Computed values

[harmonic transition-state theory on optB88-vdW//rev-vdW-DF2] splitting of SiHCH2CHCH2* into CH2CHCH2* + SiH* on the mixed cobalt/silicon-terminated CoSi2(110) surface (remark: the same calculation in rev-vdW-DF2 missed its lab check on barriers; the surface itself rearranges): log10 of the forward rate constant in s⁻¹ at 200 °C = 2.0, log10 of the forward rate constant in s⁻¹ at 300 °C = 4.2, log10 of the forward rate constant in s⁻¹ at 400 °C = 5.8